1. film of silicon(110) on potassium sulfate (100), coincidence cell 3: r2SCAN+rVV10 work of separation 0.394 J m-2, shortest interfacial contact distance 1.79 Å, dipole-induced potential shift at the interface 2.06 eV
2. film of Nb5Se4(110) on α-W(110): r2SCAN+rVV10 work of separation 2.56 J m-2, shortest interfacial contact distance 2.50 Å, contact potential difference Φ(Nb5Se4) − Φ(W) -1.35 eV
3. film of potassium phosphide (10-10) on zinc oxide (11-20): r2SCAN+rVV10 work of separation 0.834 J m-2, shortest interfacial contact distance 2.34 Å, dipole-induced potential shift at the interface -2.37 eV
4. film of scandium diboride (10-11) on AlInP2(100) [zincblende (110)], coincidence cell 2: r2SCAN+rVV10 (remark: this method failed a lab check: work of separation) work of separation 1.79 J m-2